DFT results

DD-PBE0 predicts that interstitial O2 in a-InGaZnO4 (void-adjacent site where it sits as triplet O2 in charge state 0, one O not bonded to any metal, the other bonded to Zn at 2.46 Å) (remark: a learned potential made the glass; not checked against measurements, and a related check on crystals missed; one site in one model) has an effective correlation energy U of 1.02 eV.